Simulation summary

| Formula | Space group | System | Method | Mean separation of the defect's fluorine atom from 2 neighbouring silicon atoms [Å] | Shortest Si–F bond length at the defect [Å] |
|---|---|---|---|---|---|
| 4H-SiC | P63mc | Si on C's site next to interstitial F, 4H polytype, charge +1, Cs symmetry | HSE06 at r²SCAN's lattice | 1.656 | 1.644 |